Simulation summary

[transition-state theory on optB88-vdW//r2SCAN+rVV10] amorphous HfO2 with 6.7 OH/nm², reaction O-H* + Hf(OtBu)4 → O-Hf(OtBu)3* + tBuOH (Hf(OtBu)4 = tetrakis(tert-butoxo)hafnium) at a full inhibitor layer of acetylacetone (enol) (bound by Hacac + OH* → C5H7O2* + H2O; 3.3 per nm²), less one molecule per cell,, surface cell area 1.19 nm², p = 10 Pa (remark: not checked against measurements; a surface atom is drawn up, over an unknown barrier; an unconfirmed saddle; one patch of a glass that a learned potential made; with estimated vibrations): log10 of the reverse rate constant in s⁻¹ (250 °C) = 9.8, log10 of the reaction probability per collision (250 °C) = -17.6
[transition-state theory on rev-vdW-DF2//r2SCAN+rVV10] W(110) (clean surface), reaction HfCl4 → HfCl3* + Cl* at a full inhibitor layer of hexafluoroacetylacetone (enol) (bound by Hhfac → C5HO2F6* + ½ H2; 2.0 per nm²), surface cell area 1.48 nm², p = 10 Pa (remark: not checked against measurements; an unconfirmed saddle; with estimated vibrations): log10 of the reverse rate constant in s⁻¹ (250 °C) = 11.4, log10 of the forward rate per site in s⁻¹, ignoring the reverse reaction (250 °C) = 4.1
[transition-state theory on rev-vdW-DF2//r2SCAN+rVV10] bare Ru(0001), reaction AlH3(NMe3) → AlH2(NMe3)* + H* (AlH3(NMe3) = trihydrido(trimethylamine)aluminium) at a full inhibitor layer of aniline (bound by aniline → C6H6N* + ½ H2; 1.9 per nm²), 1.57 nm² cell, gas at 10 Pa (remark: not checked against measurements; no path to this product was searched; with estimated vibrations): log10 of the reverse rate constant in s⁻¹ (250 °C) = 12.6
[transition-state theory on rev-vdW-DF2//r2SCAN+rVV10] clean (100)-oriented TiN surface, reaction [C2H5O]* + MoO2Cl2 → Cl* + [C2H5O]MoO2Cl at a full inhibitor layer of ethanol (bound by EtOH → C2H5O* + ½ H2; 6.7 per nm²), surface cell area 1.78 nm², p = 10 Pa (remark: not checked against measurements; with estimated vibrations): log10 of the reverse rate constant in s⁻¹ (400 °C) = 9.5, log10 of the reaction probability per collision (400 °C) = -15.9
[transition-state theory on r2SCAN+rVV10] amorphous Si3N4 surface with 4.3 NH2 nm⁻² and 4.3 NH nm⁻², reaction N-H* + MoCl5 → N-MoCl4* + HCl, surface cell area 1.16 nm², p = 10 Pa (remark: this method missed its lab check on sticking probabilities; its edge-sharing tetrahedra may be unusually reactive; one patch of a glass that a learned potential made; the adsorbed by-product has given its proton to another atom; the slab has a lower form): log10 of the reverse rate constant in s⁻¹ (250 °C) = 11.5
[transition-state theory on rev-vdW-DF2//r2SCAN+rVV10] bare Mo(110), reaction C2H5O* + H2O → EtOH + OH* at a full inhibitor layer of ethanol (bound by EtOH → C2H5O* + ½ H2; 5.9 per nm²), 1.54 nm² cell, gas at 10 Pa (remark: r2SCAN+rVV10 missed its lab check on layers' densities and losses; a barrierless path may exist; the reference surface relaxed to a lower form): log10 of the reverse rate constant in s⁻¹ (250 °C) = 12.8, log10 of the reaction probability per collision (250 °C) = -1.3
[transition-state theory on rev-vdW-DF2//r2SCAN+rVV10] amorphous Al2O3 with 7.2 OH/nm², reaction OH* + Hacac → acac* + H2O (Hacac = acetylacetone (enol)), surface cell area 1.11 nm², p = 10 Pa (remark: this method missed its lab check on sticking probabilities; one patch of a glass that a learned potential made; other bonds change too; the slab has a lower form): log10 of the reverse rate constant in s⁻¹ (250 °C) = 10.8
[transition-state theory on optB88-vdW//r2SCAN+rVV10] amorphous SiO2 with 4.1 OH/nm², reaction O-H* + TiBr4 → O-TiBr3* + HBr, surface cell area 1.45 nm², p = 10 Pa (remark: r2SCAN+rVV10 missed its lab check on sticking probabilities; a higher saddle may lie on the way; a lower path may exist; one patch of a glass that a learned potential made; the slab has a lower form): log10 of the reverse rate constant in s⁻¹ (250 °C) = 9.0, log10 of the reaction probability per collision (250 °C) = -2.7